Calculations on Cu2GaAlS2Se2 (space group C2) with MN12-SX yield a calculated smallest direct gap of 2.247 eV.

With PBEsol, we obtain for Li2AcInSe3S (space group Cm) a calculated smallest direct gap of 2.317 eV.

With PBEsol0, we obtain for Sr2AuP (space group R3m) a calculated smallest direct gap of 1.625 eV.

With r2SCANh, we obtain for Hg3Be3Se4Te2 (space group No. 156) a calculated smallest direct gap of 0.428 eV.

With r2SCAN0, we obtain for In4As3Bi (space group P-43m) (remark: doubtful: the cell isn't fully relaxed) a calculated smallest direct gap of 0.553 eV.

With LDA, we obtain for alpha-silver gallate (space group No. 166) (-3% uniaxial strain along [0001]) a calculated smallest direct gap of 2.350 eV. Measurements on unstrained AgGaO2 (β, Pna21) find a band gap of 2.1 eV.

Calculations on Pb2ZnO2Cl2 (space group C2/m) with HSE06 yield a calculated smallest direct gap of 3.666 eV.

Calculations on ordered Zr0.5Ti0.25Hf0.25O2 (space group No. 21) with HLE17 yield a calculated smallest direct gap of 2.958 eV.